At the PBEsol on HSE06 geometries level, the (S_O–Va_Hf) defect complex in monoclinic hafnium dioxide (charge -1, spin 1/2, on the O site with 3 Hf at a mean 2.08 Å, about C1 symmetry, nucleus: O with 2 Hf at 1.96 to 1.98 Å, 2.37 Å from the atom with the most spin) (remark: this charge is never the stable one) shows an isotropic ¹⁷O HFCC of -61.6 MHz, an anisotropic part b of the ¹⁷O hyperfine interaction (A∥ = a_iso + 2b) of -28.9 MHz, a quadrupolar coupling constant χ of oxygen-17 of -2.00 MHz and a net spin within the atom's Voronoi cell of 0.188 electrons.